Task: estimate the optB88-vdW//r2SCAN+rVV10 result for the reaction O-H* + Hf(NMe2)4 → O-Hf(NMe2)3* + HNMe2 (Hf(NMe2)4 = tetrakis(dimethylamido)hafnium) at a full inhibitor layer of benzoic acid (bound by PhCOOH + OH* → C7H5O2* + H2O; 5.0 per nm²) on OH-terminated amorphous HfO2 (6.7 OH nm⁻²) (A = 1.19 nm² per cell) (remark: not checked against measurements; from a constrained structure, not a true saddle; one patch of a glass that a learned potential made).
Answer: ETS − E(separated reactants) 8.40 eV, activation barrier relative to the adsorbed state 9.41 eV and ΔETS, inhibited minus uninhibited surface, each at its best site 10.41 eV

Task: estimate the optB88-vdW//r2SCAN+rVV10 result for the reaction Mo(CO)6 → Mo(CO)5* + CO* at a full inhibitor layer of (dimethylamino)dimethyl(octyl)silane (bound by SiMe2(nOct)(NMe2) → SiC12H28N* + ½ H2; 2.6 per nm²) on bare Mo(110) (1.54 nm² cell) (remark: not checked against measurements; other bonds change too; the inhibitors move aside, over an unknown barrier; the top may be a constrained point on the way into the layer).
Answer: ETS − E(separated reactants) 2.99 eV and ΔETS, inhibited minus uninhibited surface, each at its best site 7.30 eV

Q: What does rev-vdW-DF2//r2SCAN+rVV10 give for the reaction [C4H9S]* + SiH2(NEt2)2 → NEt2* + [C4H9S]SiH2(NEt2) (SiH2(NEt2)2 = bis(diethylamino)silane) at a full inhibitor layer of butanethiol (bound by BuSH → C4H9S* + ½ H2; 6.1 per nm²), less one molecule per cell, on Cu(111) (clean surface) (A = 1.48 nm² per cell) (remark: not checked against measurements; from a constrained structure, not a true saddle)?
A: The ETS − E(separated reactants) is 3.40 eV and the activation barrier relative to the adsorbed state is 3.97 eV.

Q: What does rev-vdW-DF2//r2SCAN+rVV10 give for the reaction Hf(NMe2)4 → C8H23HfN4* + H* (by C-H scission, on the surface's metal atoms; Hf(NMe2)4 = tetrakis(dimethylamido)hafnium) at a full inhibitor layer of butanethiol (bound by BuSH → C4H9S* + ½ H2; 5.3 per nm²), less one molecule per cell, on W(110) with a (2×1) array of threefold-coordinated O adatoms at a coverage of 0.5 ML (A = 1.70 nm² per cell) (remark: not checked against measurements; the reference layer relaxed to a lower form)?
A: The ETS − E(separated reactants) is 1.59 eV, the activation barrier relative to the adsorbed state is 2.12 eV and the ΔETS, inhibited minus uninhibited surface, each at its best site is 3.49 eV.